DFT results

monoclinic Ba$_{2}$Sr(BO$_{3}$)$_{2}$ (space group C2/m, monoclinic)
functional: DFT (r2SCAN)
shear elastic modulus: 34 GPa
tensile modulus: 90 GPa

monoclinic Ca$_{3}$CoNb$_{2}$O$_{9}$ (space group P2$_{1}$/c, monoclinic)
functional: r²SCAN+U
shear elastic modulus: 78 GPa
tensile modulus: 200 GPa

MgIn2GeN4 (space group I-4)
functional: DFT (r2SCAN)
shear elastic modulus: 72 GPa
tensile modulus: 187 GPa

monoclinic barium pyroborate (space group P2$_{1}$/c, monoclinic)
functional: DFT (r2SCAN)
shear elastic modulus: 21 GPa
tensile modulus: 58 GPa

monoclinic Na$_{2}$Sb$_{2}$(C$_{2}$O$_{4}$)F$_{6}$ (space group C2/c, monoclinic)
functional: DFT (r2SCAN)
shear elastic modulus: 16 GPa
tensile modulus: 39 GPa

LiAl2Te3I (space group Pma2)
functional: r²SCAN+rVV10
shear elastic modulus: 14 GPa
tensile modulus: 36 GPa

rhombohedral thallium bismuth selenide (space group R$\bar{3}$m, rhombohedral)
functional: r²SCAN+rVV10
shear elastic modulus: 23 GPa
tensile modulus: 58 GPa

rhombohedral PN$_{5}$S$_{3}$F$_{2}$ (space group R3m, rhombohedral)
functional: r²SCAN+rVV10
shear elastic modulus: 8 GPa
tensile modulus: 20 GPa

cubic Sc$_{3}$GaC (space group Pm$\bar{3}$m, cubic)
functional: DFT (r2SCAN)
shear elastic modulus: 94 GPa
tensile modulus: 218 GPa

monoclinic BaSn$_{3}$S$_{4}$ (space group Pm, monoclinic)
functional: DFT (r2SCAN)
shear elastic modulus: 21 GPa
tensile modulus: 53 GPa

hexagonal Cs$_{3}$OI (space group P6$_{3}$/mmc, hexagonal)
functional: DFT (r2SCAN)
shear elastic modulus: 5.3 GPa
tensile modulus: 13.4 GPa

hexagonal sodium peroxide (space group P$\bar{6}$2m, hexagonal)
functional: DFT (r2SCAN)
shear elastic modulus: 35 GPa
tensile modulus: 87 GPa

orthorhombic CrMnB$_{3}$ (space group Cmcm, orthorhombic)
functional: DFT (PBEsol)
shear elastic modulus: 203 GPa
tensile modulus: 499 GPa

BaMg2F6 (space group P4/mmm)
functional: DFT (r2SCAN)
shear elastic modulus: 29 GPa
tensile modulus: 77 GPa

tetragonal Ti$_{3}$Ir$_{3}$Al$_{2}$ (space group P4/mmm, tetragonal)
functional: DFT (PBEsol)
shear elastic modulus: 97 GPa
tensile modulus: 250 GPa

monoclinic BaBS$_{3}$ (space group P2$_{1}$/c, monoclinic)
functional: DFT (r2SCAN)
shear elastic modulus: 8 GPa
tensile modulus: 21 GPa